Within r2SCAN + defect scattering theory, Pd2Si (space group P-62m) (remark: not checked against measurements; this defect holds the excess only below a site fraction of about 3e-04 at 400 °C; the crystal distorts easily, so it may depend on the cell; a host atom left its site as it relaxed; may depend on the cell's size; another form has nearly the same energy) is found to have a residual resistivity per at.% of excess Pd (dilute limit, with interstitial Pd as the compensating defect) of 146 μΩ cm.